compound, symmetry, system, method, remark, result
Hf2Pt3, I4/mmm, r2SCAN structure, PBEsol + Boltzmann transport with a constant mean free path, the same calculation in r2SCAN missed its lab check; the lattice has imaginary phonons at 295 K in one or more functionals; a component's sign depends on the scattering that is assumed, ordinary Hall coefficient for B ∥ a and ωcτ ≪ 1 at 295 K (RH < 0 for electrons) 1.15 ×10⁻¹⁰ m³/C; ordinary part of the weak-field Hall coefficient at 295 K for H//c (RH < 0 if electron-like) -0.122 ×10⁻¹⁰ m³/C; orientationally averaged weak-field ordinary Hall coefficient at 295 K 0.725 ×10⁻¹⁰ m³/C
gaseous Ga(O2CH)2, -, name: bis(formato)gallium, binary-encounter-Bethe (BEB) theory on Hartree-Fock orbitals with an ωB97M-V threshold, not checked against measurements, total electron impact ionisation cross-section at 10 eV 0.120 Å²; total electron impact ionisation cross-section at 12 eV 0.300 Å²; total electron impact ionisation cross-section at 15 eV 0.847 Å²; total electron impact ionisation cross-section at 20 eV 2.51 Å²; total electron impact ionisation cross-section at 30 eV 5.87 Å²; total electron impact ionisation cross-section at 50 eV 9.35 Å²
polar o-Hf₀.₅Zr₀.₅O₂ with 6.25% of the cations replaced by Ce, -, "biaxially strained (-3%) (111) film, one Hf₁₅Zr₁₅Ce₂O₆₄ special quasi-random supercell, monodomain state, direction 1 the long axis and direction 3 the polar axis, with P measured from fluorite", r2SCAN meta-GGA, not checked against measurements, "effective d33 of a film clamped by its substrate, along the film normal -5.72 pm/V"
(101)-oriented α-cristobalite SiO₂ with 4.9 single surface silanol groups per square nanometer, -, "etch step (*O)3Si(NH2) + H2O(g) → (*O)2Si(NH2)(OH) + *OH (H2O breaking the Si-O back bond), periodic slab with a lateral area of 1.63 nm²", r²SCAN+rVV10, charges from the smooth valence density, total Bader charge Q of the gas-derived atoms in the TS structure -0.08 e; total QTAIM charge of the gas-derived atoms with the reaction products adsorbed -0.12 e
"freestanding (100)-oriented HfO₂ thin film 6 cation layers thick, cut from the ferroelectric orthorhombic Pca2_1 phase", -, "polar direction c, strained +1.5% along both in-plane directions, no surface passivation", r²SCAN+rVV10, not checked against measurements; it may have no barrier to the lower form; only metastable; the k-mesh can miss a band edge, IP (average of both sides) 7.50 eV; electron affinity averaged over both surfaces 3.29 eV; calculated VBM–CBM gap (counting any surface states) 4.22 eV
scandium impurity at the CSL Σ5 (210)[001] symmetric tilt boundary in fcc iridium, -, 0.83 nm² per solute atom, r2SCAN meta-GGA, this method missed its lab check, "segregation energy at the most stable site, relative to a substitutional site in bulk Ir (negative = favorable segregation) -0.77 eV"
clean Cu(111) compared with amorphous SiO₂ with an OH density of 4.1 nm⁻², -, "initial uptake of bis(cyclopentadienyl)dimethylhafnium after the inhibitor (dimethylamino)trimethylsilane (100 Pa; a full layer wherever it stays), precursor pressure of 10 Pa", transition-state theory on rev-vdW-DF2//r²SCAN+rVV10 (no better than guessing on published processes), "this method missed its lab check on sticking probabilities; first steps on ideal surfaces, not a film's selectivity; one patch of a glass that a learned potential made; the limits are for a further step that takes 1 s or no time; the slab has a lower form; this approach missed its lab check on selectivity; uptake on Cu(111) may be too high; uptake on SiO2 is rough", minimum log10 ratio of the uptake rate on Cu(111) to that on SiO₂ at 150 °C 20.1; minimum log10 ratio of the uptake rate on Cu(111) to that on SiO₂ at 250 °C 16.0; upper limit of log10 of the uptake rate on Cu(111) over that on SiO₂ at 150 °C 25.8; upper limit of log10 of the uptake rate on Cu(111) over that on SiO₂ at 250 °C 20.8
the reaction HCOOH* → HCOO* + H* on Rh(111), -, -, harmonic transition-state theory on optB88-vdW//rev-vdW-DF2, the same calculation in rev-vdW-DF2 missed its lab check on barriers, "decadic logarithm of the forward rate coefficient in s⁻¹ at 200 °C 10.4; decadic logarithm of the forward rate coefficient in s⁻¹ at 300 °C 10.9; decadic logarithm of the forward rate coefficient in s⁻¹ at 400 °C 11.2; log10 of the backward rate constant in site⁻¹ s⁻¹ at 300 °C and unit coverages 5.4; log10 γ at 300 °C, γ = reaction probability per gas-surface collision 0.0"
gaseous Cu(CO), -, name: carbonylcopper, ωB97M-V without VV10//ωB97X-D3(BJ), not checked against measurements, mean static electronic polarizability volume α′ 11.2 Å^3
"tetragonal (P42/nmc) ZrO2 with La on 12.5% of the cation sites and compensating vacancies on 3.12% of the O sites, with the dopants filling adjacent cation planes in turn, normal to the polar phase's a axis", -, "no applied stress or strain, modeled with a Zr₂₈La₄O₆₂ cell", HSE06 on r²SCAN+rVV10 geometries, "not checked against measurements; a more distorted form of the stress-free polar phase is lower; the tetragonal cell is distorted, and is tetragonal only on average", "energy of the highest filled state with respect to the polar Pca2_1 phase's, with the anions as the alignment reference -0.20 eV; anion-aligned conduction band edge, with the polar Pca21 phase's conduction band edge as zero 0.11 eV"
surface-hydroxylated anatase TiO₂(001) (4.7 OH_t/nm²), -, "surface O atom (bonded to Ti, and to Ti of the adsorbate; accepting an H bond from O; 0.3 Å below the adsorbate-free surface's top heavy atom) beside the adsorbed product of the step O-H* + O-Ti(NMe2)3* → (O)2Ti(NMe2)2* + HNMe2 (earlier: Ti(NMe2)4 binds at O-H and loses NMe2 as HNMe2), surface concentration Γ = 0.78 nm⁻²", r²SCAN on r²SCAN+rVV10 geometries, the real surface's full reconstruction is left out; the product may have lower forms, "ground-state partial charge on O from Bader analysis -1.17 e; net Bader charge of the core-ionized oxygen atom, core-hole charge included -0.74 e"
cubic aluminum monophosphide, -, "copper incorporated on the aluminum sublattice, q = -2, defect density 1×10²⁰ cm⁻³, without phonon-carrier scattering", r²SCAN + T-matrix and Boltzmann transport, this method missed its lab check on dopants that give free carriers; the defect's scattering is probably a little low, κph at 300 K for a 20 nm phonon-boundary scattering length 10.3 W m⁻¹ K⁻¹; κph at 300 K for a 100 nm phonon-boundary scattering length 20.1 W m⁻¹ K⁻¹; κph at 300 K for a 1000 nm phonon-boundary scattering length 33.7 W m⁻¹ K⁻¹